Simulation summary

Task: estimate the DFT (PBEsol) result for CsKNaUCl6 (F-43m) (remark: doubtful: the cell and its end members may not have kept one structure).
Answer: ΔE_mix vs. Fm-3m Cs2NaUCl6 and Fm-3m K2NaUCl6 0.420 meV atom⁻¹